Simulation summary

Within r2SCAN, Gd5Si4 (Pnma) is found to have an imaginary part of the interband dielectric function at 3 eV of 13 and an imaginary part of the interband dielectric function at 5 eV of 9.4.
Within r2SCAN, Y₅NiIn₂ (Pbam) is found to have an indium 5p occupation number per atom of 2.6 and an occupied In 5p band center relative to the Fermi level of -1.53 eV.
Sr₈Bi₅Cl (I4̄) was studied in r²SCAN+rVV10, where its average net Bader charge per Sr atom equals 1.37 e, its average net Bader charge per Bi atom equals -2.00 e and its average net Bader charge per Cl atom equals -0.96 e.
HfV₄Mo (F4̄3m) was studied in r2SCAN, where its volume-normalised absorption cross-section of a small spherical particle in water over 400–700 nm equals 9.6 μm²/μm³ and its volume-normalised absorption cross-section of a small spherical particle in water over 700–1350 nm equals 3.1 μm²/μm³.